DFT results

## amorphous HfO2 with 6.7 OH per nm², reaction Ge2H6 → GeH3* + GeH3*, 1.19 nm² cell
rev-vdW-DF2//r2SCAN+rVV10 results
remark: not checked against measurements; one patch of a glass that a learned potential made
reaction energy (from the separated reactants to the adsorbed products, with the surface annealed): 0.12 eV